GaHgCl<sub>4</sub> (P-1), P = 1 GPa; HSE06+D3; largest Ga–ligand distance in the first coordination shell 2.254 angstrom
Ga<sub>4</sub>Ca<sub>3</sub>Si<sub>2</sub> (C2/m), uniaxially strained by -2% along [100]; r²SCAN; largest Ga–ligand distance in the first coordination shell 2.411 angstrom; average lateral strain 0.346 %
Ga<sub>6</sub>Co<sub>5</sub> (Immm); r²SCAN; largest Ga–ligand distance in the first coordination shell 2.985 angstrom
GaCu<sub>2</sub>AgS<sub>4</sub> (Pmn2<sub>1</sub>), uniaxially strained by -1% along [001]; r²SCAN; largest Ga–ligand distance in the first coordination shell 2.299 angstrom; average lateral strain 0.354 %
In<sub>2</sub>Ga<sub>2</sub>B<sub>2</sub>AsSb<sub>5</sub> (Pmm2); r²SCAN; largest Ga–ligand distance in the first coordination shell 2.636 angstrom
Ni3Co3Ga2 (Pmmm), +2.4% biaxial strain in the (001) plane; PBEsol; largest Ga–ligand distance in the first coordination shell 2.562 angstrom; out-of-plane strain ε<sub>⊥</sub> for the (001) orientation -3.197 %
ordered Ga<sub>0.5</sub>Al<sub>0.5</sub>P<sub>0.5</sub>As<sub>0.5</sub> (Pmm2), P = 3 GPa; PBEsol; largest Ga–ligand distance in the first coordination shell 2.408 angstrom; volumetric change -3.492 %
CH<sub>7</sub>Ga<sub>3</sub>O (P-1), biaxial ε<sub>∥</sub> = -2.4%, (010) plane; rVV10; largest Ga–ligand distance in the first coordination shell 1.767 angstrom; out-of-plane strain ε<sub>⊥</sub> for the (010) orientation 4.143 %
AlGaSTeSe (P1), biaxial ε<sub>∥</sub> = -1%, (100) plane; r²SCAN; largest Ga–ligand distance in the first coordination shell 2.655 angstrom; out-of-plane strain ε<sub>⊥</sub> for the (100) orientation 0.351 %
α′-Ga<sub>2</sub>S<sub>3</sub> (Cc), biaxial ε<sub>∥</sub> = +2.4%, (001) plane; HSE06; largest Ga–ligand distance in the first coordination shell 2.352 angstrom; out-of-plane strain ε<sub>⊥</sub> for the (001) orientation -0.316 %
Ga<sub>2</sub>AgCuW<sub>4</sub> (Pm), biaxial ε<sub>∥</sub> = +1.5%, (001) plane; r²SCAN; largest Ga–ligand distance in the first coordination shell 3.228 angstrom; out-of-plane strain ε<sub>⊥</sub> for the (001) orientation -1.612 %
ordered ZrIrAl<sub>1.5</sub>Ga<sub>0.5</sub> (Cm), biaxial ε<sub>∥</sub> = +1%, (010) plane; r²SCAN; largest Ga–ligand distance in the first coordination shell 3.191 angstrom; out-of-plane strain ε<sub>⊥</sub> for the (010) orientation -0.965 %